Calculated properties

formula  symmetry  case  theory  remark  result  measured
Co (cobalt)  P6₃/mmc, No. 194  brittle cleavage along a (0001) sheet of Bi solutes occupying Co lattice sites, 4.78 Bi per nm² or 1 per 4 primitive cells of the plane, neutral cell, cut between atomic planes 1.98 Å apart, with Bi on the relaxed surface after cleaving  DFT-PBEsol  -  WF (of the face with Bi) 4.03 eV  -
TiN (titanium nitride)  Fm3̄m, No. 225  (553) facet, unreconstructed, vicinal to Ti-ended (111), lowest-energy edge termination in PBEsol at midway chemical potentials, whose least coordinated atom is Ti with 3 neighbours, with 0.67 more N atoms per period than the crystal and its terraces would have  RPBE on rescaled PBEsol geometries  not checked against measurements  WF 4.07 eV  TiN (Fm-3m): work function = 4.7 eV
W (tungsten)  Im3̄m, No. 229  (211) facet, unreconstructed  r²SCAN+rVV10 on rescaled PBEsol geometries  not checked against measurements  WF 4.45 eV  work function = 4.5 eV ((211) face, photoelectric)
Rh (rhodium)  Fm3̄m, No. 225  triangular rhodium adatom island (6 atoms) on the (111)-oriented surface, unreconstructed, one layer high on the crystal's own sites, 6×6 cell, bounded by A steps (square microfacets)  DFT-PBEsol  -  WF 4.91 eV  -
Ir (iridium)  Fm3̄m, No. 225  brittle cleavage along a (111) sheet of Pd solutes occupying Ir lattice sites, 3.91 Pd per nm² or 1 per 4 primitive cells of the plane, neutral cell, cut between atomic planes 2.22 Å apart, with Pd on the relaxed surface after cleaving  DFT-r2SCAN  -  WF (of the face with Pd) 5.44 eV  -